compound  space group  case  method  remark  result
cubic perovskite LiWO3  Pm-3m  -  DFT (PBE)  -  cell volume per atom 11.9 Å³/atom
TaVSe5  Pm  -  PET-MAD-S 1.6+D3(BJ) (machine-learned potential)  -  cell volume per atom 26.9 Å³/atom
LiCa2Mg  Fm-3m  -  DFT (PBE)  -  cell length a 7.952 Å; crystal density 1.472 g/cm³; average nearest-neighbor distance ⟨dNN⟩ 3.443 Å; minimum first-shell coordination distance d_min of Li 3.443 Å; distance from Li to its farthest first-shell neighbor 3.443 Å
orthorhombic dinickel germanide  -  -0.5% biaxial strain in the (100) plane  DFT (PBE)  -  cell length a 5.192 Å; unit cell dimension b 3.817 Å; unit cell dimension c 7.251 Å; crystal density 8.783 g/cm³; average nearest-neighbor distance ⟨dNN⟩ 2.387 Å; minimum first-shell coordination distance d_min of Ni 2.368 Å
PtZnSi  F-43m  -  DFT (PBEsol)  -  density of states within about 0.2 eV of the Fermi energy 0.386 states/eV per atom; mean carrier speed at the Fermi energy 10.16 10⁵ m/s
La2RuScO6  P4/mmm  -  HSEsol  doubtful  net magnetic moment μ 0.10 Bohr magnetons per atom
ScCu2GaO4  P-3m1  -  DFT (PBEsol)  -  elastic stiffness c33 440.7 GPa; elastic stiffness c44 22.88 GPa; Poisson's ratio (Hill) 0.353; isotropic aggregate VP 6.401 km/s; polycrystalline transverse sound velocity 3.052 km/s; elastic-constant Debye temperature TD 449.1 K
Bi2RuFeO6  R3  -0.5% biaxial strain in the (0001) plane  DFT (PBEsol)  -  cell volume per atom 12.1 Å³/atom